- Li2CuGa (space group F-43m, cubic): r2SCAN formation energy -0.25 eV per atom
- Cu (space group Fm-3m): r2SCAN formation energy 0.00 eV per atom
- TlThF5 (space group P21/c, monoclinic): r²SCAN+rVV10 formation energy -3.79 eV per atom
- Ti4N3 (space group Pm-3m, cubic): r2SCAN formation energy -1.66 eV per atom
- Th2Rh6Be (space group Fm-3m, cubic): r2SCAN formation energy -0.83 eV per atom
- AlB2-type YB2 (space group P6/mmm): r2SCAN formation energy -0.63 eV per atom
- CoIr2 (space group Immm): r2SCAN formation energy 0.05 eV per atom
- ordered Mg0.2Zn0.8O (space group P3m1, trigonal): r²SCANh formation energy -1.91 eV per atom